Computed values

[Pt(CH3N5)(OH)(H2O)2]+ in aqueous media (square planar, singlet, ligand bound by 1 ring N, protonated at ring N; ligand, in any protonation state: 5-aminotetrazolate) was studied in ωB97M-V/SMD//B3LYP-D4 with no outer waters, where its intrinsic atomic orbital charge on Pt equals 0.86 e, its intrinsic atomic orbital charge on the 5-aminotetrazolate ligand equals 0.28 e, its mean intrinsic atomic orbital charge per water ligand equals 0.19 e, its intrinsic atomic orbital charge on the hydroxide ligand equals -0.52 e and its intrinsic atomic orbital charge on the most positive H equals 0.451 e.